a-In-Zn-O (cation ratio In:Zn = 1:3), Zn atom (bonded to 4 O; 3.07 Å from the defect) at an O vacancy holding one H (charge -1; as H on metal; the missing O was bonded to 1 In and 3 Zn; nearest metals Zn at 1.9 Å, Zn at 2.0 Å, Zn at 2.1 Å, In at 2.2 Å and Zn at 3.1 Å) by r2SCAN (remark: not checked against measurements; a learned potential made the glass; it may ionize in a larger cell; metals trap two of the electrons, and in HSE06 such forms are almost never as stable as charge +1; without the cell's charged background, about 0.2 eV higher per unit of positive charge; with the core hole its sign may differ) => initial-state Zn 1s binding-energy shift (relative to its element's mean in the defect-free film) -0.18 eV, initial-state Zn 1s binding-energy shift (relative to the same atom without the defect) 0.17 eV
a-Ga-Zn-O (cation ratio Ga:Zn = 1:2), Zn atom (bonded to 4 O; 3.84 Å from the defect) at an O vacancy holding two H (charge 0; as two H on metals; the missing O was bonded to 1 Ga and 3 Zn; nearest metals Ga at 1.7 Å, Zn at 2.2 Å, Zn at 2.4 Å, Zn at 2.5 Å and Zn at 3.3 Å) by r2SCAN (remark: not checked against measurements; a learned potential made the glass; includes a lasting rearrangement of the glass; with the core hole its sign may differ) => initial-state Zn 1s binding-energy shift (relative to its element's mean in the defect-free film) 0.07 eV, initial-state Zn 1s binding-energy shift (relative to the same atom without the defect) -0.03 eV
a-Ga-Zn-O (cation ratio Ga:Zn = 1:5), Zn atom (bonded to 4 O; 3.45 Å from the defect) at interstitial H (charge -1; as H on metal; nearest metals Zn at 1.6 Å, Zn at 1.7 Å, Ga at 3.3 Å, Zn at 3.4 Å and Zn at 3.5 Å) by r2SCAN (remark: not checked against measurements; a learned potential made the glass; usually not the lowest form at this charge; includes a lasting rearrangement of the glass; without the cell's charged background, about 0.2 eV higher per unit of positive charge; with the core hole its sign may differ) => initial-state Zn 1s binding-energy shift (relative to its element's mean in the defect-free film) -0.01 eV, initial-state Zn 1s binding-energy shift (relative to the same atom without the defect) 0.36 eV
a-Ga-Zn-O (cation ratio Ga:Zn = 2:1), Zn atom (bonded to 4 O; to 3 O without the defect; 3.92 Å from the defect) at interstitial H (charge +1; as a hydroxyl; nearest metals Ga at 2.4 Å, Zn at 2.5 Å, Ga at 2.6 Å, Ga at 3.0 Å and Ga at 3.1 Å) by r2SCAN (remark: not checked against measurements; a learned potential made the glass; without the cell's charged background, about 0.2 eV higher per unit of positive charge; with the core hole its sign may differ) => initial-state Zn 1s binding-energy shift (relative to its element's mean in the defect-free film) 0.12 eV, initial-state Zn 1s binding-energy shift (relative to the same atom without the defect) -0.22 eV
a-In-Zn-O (cation ratio In:Zn = 1:5), Zn atom (bonded to 4 O; 3.49 Å from the defect) at interstitial H (charge +1; as a hydroxyl; nearest metals Zn at 2.3 Å, Zn at 2.3 Å, Zn at 2.6 Å, Zn at 2.6 Å and Zn at 2.7 Å) by r2SCAN (remark: not checked against measurements; a learned potential made the glass; without the cell's charged background, about 0.2 eV higher per unit of positive charge; with the core hole its sign may differ) => initial-state Zn 1s binding-energy shift (relative to its element's mean in the defect-free film) 0.19 eV, initial-state Zn 1s binding-energy shift (relative to the same atom without the defect) -0.15 eV
amorphous InGaZnO4 with a low mass density of 5.24 g cm⁻³, Zn atom (bonded to 4 O; 3.18 Å from the defect) at interstitial H (charge +1; as a hydroxyl; nearest metals Zn at 2.4 Å, Zn at 2.4 Å, Zn at 2.7 Å, In at 2.8 Å and Ga at 2.9 Å) by r2SCAN (remark: not checked against measurements; a learned potential made the glass; includes a lasting rearrangement of the glass; without the cell's charged background, about 0.2 eV higher per unit of positive charge; with the core hole its sign may differ) => initial-state Zn 1s binding-energy shift (relative to its element's mean in the defect-free film) -0.17 eV, initial-state Zn 1s binding-energy shift (relative to the same atom without the defect) 0.28 eV
amorphous In-Zn oxide (In:Zn = 1:2), Zn atom (bonded to 4 O; 3.50 Å from the defect) at an O vacancy (charge +2; the missing O was bonded to 2 In and 2 Zn; nearest metals Zn at 2.2 Å, Zn at 2.7 Å, In at 2.8 Å, In at 3.0 Å and Zn at 3.1 Å) by r2SCAN (remark: not checked against measurements; a learned potential made the glass; without the cell's charged background, about 0.2 eV higher per unit of positive charge; with the core hole its sign may differ) => initial-state Zn 1s binding-energy shift (relative to its element's mean in the defect-free film) 0.16 eV, initial-state Zn 1s binding-energy shift (relative to the same atom without the defect) 0.17 eV
non-crystalline In–Ga–Zn oxide with [In]:[Ga]:[Zn] = 2:1:3, Zn atom (bonded to 4 O; 3.43 Å from the defect) at interstitial H (charge +1; as a hydroxyl; nearest metals Ga at 2.4 Å, In at 2.5 Å, Zn at 2.6 Å, Zn at 2.7 Å and In at 3.2 Å) by r2SCAN (remark: not checked against measurements; a learned potential made the glass; includes a lasting rearrangement of the glass; without the cell's charged background, about 0.2 eV higher per unit of positive charge; with the core hole its sign may differ) => initial-state Zn 1s binding-energy shift (relative to its element's mean in the defect-free film) -0.36 eV, initial-state Zn 1s binding-energy shift (relative to the same atom without the defect) 0.19 eV
non-crystalline In–Ga–Zn oxide with [In]:[Ga]:[Zn] = 2:1:2, Zn atom (bonded to 3 O; to 4 O without the defect; 2.65 Å from the defect) at an O vacancy holding two H (charge 0; as two H on metals; the missing O was bonded to 2 In and 1 Zn; nearest metals Zn at 2.0 Å, In at 2.1 Å, Zn at 2.9 Å, In at 3.1 Å and Zn at 3.4 Å) by r2SCAN (remark: not checked against measurements; a learned potential made the glass; includes a lasting rearrangement of the glass; with the core hole its sign may differ) => initial-state Zn 1s binding-energy shift (relative to its element's mean in the defect-free film) 0.87 eV, initial-state Zn 1s binding-energy shift (relative to the same atom without the defect) 0.94 eV
non-crystalline In–Ga–Zn oxide with [In]:[Ga]:[Zn] = 1:1:4, Zn atom (with a share of the trapped electrons; neighbours O at 1.86 and 2.01 Å; H at 2.00 Å; nearest metal In at 2.57 Å; 2.0 Å from the defect) at an O vacancy holding one H (charge -1; as H on metal; the missing O was bonded to 1 In and 3 Zn; nearest metals Zn at 1.7 Å, Zn at 1.9 Å, Zn at 2.0 Å, In at 2.4 Å and Zn at 3.6 Å) by r2SCAN (remark: not checked against measurements; a learned potential made the glass; it may ionize in a larger cell; metals trap two of the electrons, and in HSE06 such forms are almost never as stable as charge +1; includes a lasting rearrangement of the glass; without the cell's charged background, about 0.2 eV higher per unit of positive charge; with the core hole its sign may differ) => initial-state Zn 1s binding-energy shift (relative to its element's mean in the defect-free film) 1.03 eV, initial-state Zn 1s binding-energy shift (relative to the same atom without the defect) 0.48 eV
non-crystalline In–Ga–Zn oxide with [In]:[Ga]:[Zn] = 4:1:1, Zn atom (bonded to 4 O; 3.52 Å from the defect) at an O vacancy with one H 4.0 Å away (charge -1; as H on metal; the missing O was bonded to 4 In; the metals nearest to the vacant site are In at 1.7 Å, In at 1.9 Å, In at 2.0 Å, Zn at 3.7 Å and Ga at 3.8 Å) by r2SCAN (remark: not checked against measurements; a learned potential made the glass; metals trap two of the electrons, and in HSE06 such forms are almost never as stable as charge +1; without the cell's charged background, about 0.2 eV higher per unit of positive charge; with the core hole its sign may differ) => initial-state Zn 1s binding-energy shift (relative to its element's mean in the defect-free film) -0.34 eV, initial-state Zn 1s binding-energy shift (relative to the same atom without the defect) -0.04 eV
amorphous In-Ga-Zn oxide (In:Ga:Zn = 1:3:6), Zn atom (bonded to 4 O; 3.93 Å from the defect) at an O vacancy (charge 0; the missing O was bonded to 4 Zn; nearest metals Zn at 1.6 Å, Zn at 1.8 Å, Zn at 1.9 Å, Zn at 2.6 Å and Ga at 3.5 Å) by r2SCAN (remark: not checked against measurements; a learned potential made the glass; with the core hole its sign may differ) => initial-state Zn 1s binding-energy shift (relative to its element's mean in the defect-free film) 0.01 eV, initial-state Zn 1s binding-energy shift (relative to the same atom without the defect) -0.07 eV